DFT results

compound & case & functional & remark & mean initial-state In 3d binding energy shift of 3 atoms at 2.8 Å from the defect centre, relative to the pristine crystal [eV] & mean initial-state P 2p binding energy shift of 3 atoms at 2.9 Å from the defect centre, relative to the pristine crystal [eV] & mean initial-state In 3d binding energy shift of 4 atoms at 4.3 Å from the defect centre, relative to the pristine crystal [eV] & mean initial-state P 2p binding energy shift of 4 atoms at 4.3 Å from the defect centre, relative to the pristine crystal [eV] & mean initial-state In 3d binding energy shift of 3 atoms at 5.1 Å from the defect centre, relative to the pristine crystal [eV] & mean initial-state In 3d binding energy shift of 2 atoms at 6.0 Å from the defect centre, relative to the pristine crystal [eV] \\
\hline
indium(III) phosphide (InP) & Si–C defect pair (SiIn–CP), net charge 0 e & r²SCAN & such values missed their lab check, which had only other elements; one k-point can split like atoms by about 0.3 eV & 0.08 & 0.34 & 0.07 & -0.08 & 0.21 & -0.10 \\